First-principles data

At the r2SCAN+U level, CuCo2O4H in R-3m shows a mean surface energy of the equilibrium shape of 1.04 J/m², a share of the equilibrium shape on its main form of face of 47 %, a flatness of the equilibrium shape of 1.96, an elongation of the equilibrium shape of 1, a sphericity of the equilibrium shape of 0.80 and a formation energy of a 5 nm particle of -1.039 eV per atom.

According to r2SCAN meta-GGA, BaCo2Si2 in I4/mmm has a mean surface energy of the equilibrium shape of 1.28 J/m², a share of the equilibrium shape on its main form of face of 32 %, a flatness of the equilibrium shape of 1.54, an elongation of the equilibrium shape of 1, a sphericity of the equilibrium shape of 0.93 and a formation energy of a 5 nm particle of -0.216 eV per atom.